Calculated properties

hydroxylated m-HfO2(-111) slab with 2.3 singly coordinated and 2.3 bridge-bonded OH groups per nm² of surface, surface Hf atom (bonded to 6 O, and to N of the adsorbate; 1.7 Å below the adsorbate-free surface's top heavy atom) beside intact adsorbed NH, surface concentration Γ = 0.76 nm⁻²
functional: r²SCAN on r²SCAN+rVV10 geometries
Bader charge of Hf (ground state): 2.62 e
Bader charge of Hf (with the core hole, counting its charge): 2.75 e

hafnium interstitial in amorphous Hf41Si11N48, seeded in the largest open-volume sites and relaxed, site-averaged
functional: DFT-r2SCAN
remark: a learned potential made the glass
Bader charge of Hf (at the easiest hop's saddle): 1.68 e
Bader volume of Hf (at the easiest hop's saddle): 14.4 Å³
magnetic moment of Hf (at the easiest hop's saddle): 0 μB
distance from Hf to its nearest atom (at the easiest hop's saddle): 2.08 Å

Ru(0001)-(1×1)-H with H in all fcc hollows, Hf atom (in a molecule with no bond to the surface; bonded to 3 N and 5 C) of intact adsorbed HfCp(NMe2)3, surface concentration Γ = 0.99 nm⁻²
functional: r²SCAN on r²SCAN+rVV10 geometries
remark: at best metastable, as a reacted form is lower
Bader charge of Hf (ground state): 2.28 e

clean TiN(100) slab, Hf atom (in C4H12HfN2; bonded to 2 N, and to N of the surface) of the adsorbed product of the step Hf(NMe2)3* → Hf(NMe2)2* + NMe2* (earlier: Hf(NMe2)4 dissociates at its bond to NMe2), surface concentration Γ = 0.86 nm⁻²
functional: r²SCAN on r²SCAN+rVV10 geometries
remark: the program warned about the relaxation's electronic state; the product may have lower forms
Bader charge of Hf (ground state): 1.52 e
Bader charge of Hf (with the core hole, counting its charge): 1.22 e
adsorbate's gain of Bader electrons with the core hole (which overstates the charge transfer): 1.15

RuAl (Pm-3m, #221), Hf diffusing by the vacancy mechanism, Al-site substitutional–vacancy pair, vacancy also on the Al site
functional: DFT-r2SCAN
remark: a structure wasn't relaxed in its final electronic state; in the lowest pair an atom of Ru has filled the Al vacancy and left its own site empty
Bader charge of Hf (in the lowest state): 1.58 e
magnetic moment of Hf (in the lowest state): 0 μB
relaxation volume (in the lowest state): 6.1 Å³
shortest Hf-Ru distance (in the lowest state): 2.63 Å
shortest Hf-Al distance (in the lowest state): 2.97 Å

alpha-Al2O3, defect pair of a Hf-for-Al substitution and the H interstitial, charge -2, atom: Hf with 1 H at 1.83 Å, 6 O at 2.05 to 2.26 Å and 1 Al at 2.56 Å, part of the defect
functional: DFT-r2SCAN
remark: the vacancy's electrons may be shared out unevenly
Bader charge of Hf (ground state): 1.67 e

W(001)/o-Hf0.5Zr0.5O2/W(001) capacitor, Hf atom (bonded to 3 O at 2.03 to 2.10 Å, 2 W at 3.12 to 3.29 Å and 1 Hf at 3.39 Å; 2.3 Å from the defect's centre; 2.1 Å into the orthorhombic Hf0.5Zr0.5O2 from the electrode's outer plane that the polarization points towards) at an O vacancy (4.1 Å into the orthorhombic Hf0.5Zr0.5O2 from the electrode's outer plane that the polarization points towards) in a stack
functional: DFT-r2SCAN
remark: one small model of the interface
Bader charge of Hf (ground state): 1.84 e
gain of electrons on the atom with a core hole (in the bands within about 1 eV of the Fermi level): 0.11

α-cristobalite SiO2(101) with 2.4 OSiMe3 and 2.4 OH per nm², Hf atom (in a molecule with no bond to the surface; bonded to 3 N and 5 C) of intact adsorbed HfCp(NMe2)3, coverage 0.61 per nm²
functional: r²SCAN on r²SCAN+rVV10 geometries
remark: one of several forms of this termination
Bader charge of Hf (ground state): 2.27 e
Bader charge of Hf (with the core hole, counting its charge): 2.22 e
adsorbate's gain of Bader electrons with the core hole (which overstates the charge transfer): 0.06

one Hf atom on free-standing graphene with a six-atom hole (one ring) whose 6 rim atoms each carry one F, where it lands
functional: r²SCAN+rVV10
Bader charge of Hf: 1.12 e
Hirshfeld moment of Hf: 1.72 μB
net spin moment: 2 μB
shortest Hf-C distance: 2.09 Å
shortest Hf-F distance: 2.30 Å

cubic Y2O3, defect pair of a Hf-for-Y substitution and an O self-interstitial, charge -1, on the Y site with 6 O at 2.25 to 2.33 Å, atom: Hf with 7 O at 2.06 to 2.45 Å, part of the defect
functional: DFT-r2SCAN
Bader charge of Hf (ground state): 2.63 e

one Hf adatom on free-standing monolayer h-BN with a Stone-Wales defect, adatom arriving from the upper side, at its relaxed position
functional: r²SCAN+rVV10
remark: the atom heals the defect
Bader charge of Hf: 2.12 e
Hirshfeld moment of Hf: 0.00 μB
net spin moment: 0.0 μB
shortest Hf-N distance: 2.02 Å
shortest Hf-B distance: 2.35 Å

Hf dissolved interstitially in amorphous silicon nitride SiN:H with 20% H, q = 0, mean over supercells
functional: DFT-r2SCAN
remark: the glass is a bond-switching model; a saddle is unconfirmed; charge or spin leaves the guest in some cells; an electronic state is unsure
Bader charge of Hf (at the transition state of migration): 2.09 e
net spin moment (at the transition state of migration): 0.0 μB
distance from Hf to its nearest atom (at the transition state of migration): 1.79 Å
strain energy of the glass (at the transition state of migration): 10.81 eV